Computed values

MACE-MPA-0 (machine-learned potential) predicts that MgBa3O4 (No. 65) has a Voigt–Reuss–Hill shear modulus of 30.60 GPa, a Young's modulus (Voigt–Reuss–Hill average) of 77.61 GPa, a Poisson's ratio (Voigt–Reuss–Hill average) of 0.268, a longitudinal sound velocity v_l (polycrystalline) of 4.257 km/s, a transverse elastic wave velocity in the polycrystal of 2.396 km/s and a θ_D^el of 295.0 K.
PET-MAD-S 1.6 (machine-learned potential) gives PtSrGe3 (No. 107) (uniaxial [001] strain of +3.6%) (remark: without LO-TO splitting) a top zone-centre optical mode of 207 cm-1.